Formula & Space group & Method & Bare plasma frequency ωpl [eV] & Root-mean-square Fermi velocity [×10⁵ m/s] & ρ0λ product [×10⁻¹⁶ Ω m²] & ħω_p,min [eV] & ħω_p (max) [eV] & ρ0λ along the best axis [×10⁻¹⁶ Ω m²] \\
\hline
Hf3Zr3CuSb2 & P-62m & DFT-r2SCAN & 2.86 & 2.81 & 17.8 & 1.81 & 4.24 & 8.28 \\